Computed values

At the r²SCAN level, YScO2 (R-3m, No. 166) shows an energy of formation of -3.16 eV/atom.
At the HSE06+D3 level, CdGa4Sb4Te (R3m, No. 160) shows an energy of formation of -0.22 eV/atom.
At the r²SCAN level, C54 titanium digermanide (Fddd, No. 70) shows an energy of formation of -0.39 eV/atom.
At the r²SCAN level, YRhSn (P-62m, No. 189) shows an energy of formation of -0.95 eV/atom.
According to r²SCAN, MnFe2Sn3 (Cmmm, No. 65) has an energy of formation of 0.02 eV/atom.
According to r²SCAN+rVV10, Al2SiTe (P-4m2, No. 115) has an energy of formation of -0.17 eV/atom.
According to r²SCAN+rVV10, Ag3BiTe3 (R-3, No. 148) has an energy of formation of -0.11 eV/atom.
At the r²SCAN+rVV10 level, LaAsO3 (P21/m, No. 11) shows an energy of formation of -2.72 eV/atom.
According to r²SCAN+U, Ni3(AsO4)2 (nickel arsenate) (P21/c, No. 14) has an energy of formation of -1.40 eV/atom. Experiment gives Ni3(AsO4)2 (phase not stated) a formation enthalpy of -1849.3 kJ/mol (298.15 K).
According to r²SCAN+rVV10, Cu2CdSnTeS3 (Cm, No. 8) has an energy of formation of -0.43 eV/atom.
At the r²SCANh level, MgTa2N3 (P63/mcm, No. 193) shows an energy of formation of -1.43 eV/atom.
According to r²SCAN, Ca8N5 (R-3, No. 148) (without spin polarization) has an energy of formation of -0.90 eV/atom.
According to r²SCAN+U, Na32Mn7TaO32 (P1, No. 1) has an energy of formation of -1.80 eV/atom.
According to r²SCAN+rVV10, η-carbide-type Mo3Co3N has an energy of formation of -0.17 eV/atom.
At the r²SCAN level, Ca16ScAl23O52 (I-4, No. 82) shows an energy of formation of -3.28 eV/atom.
At the r²SCAN level, post-perovskite CaPtO3 shows an energy of formation of -1.80 eV/atom.